| formula | system | functional | alloy formation energy referenced to the corresponding TiSnS2Se2 and TiSnTe2Se2 sheets [meV/atom] |
|---|---|---|---|
| Ti2Sn2TeS3Se4 | ultrathin sheet | MACE-MPA-0 (machine-learned potential) | 1.691 |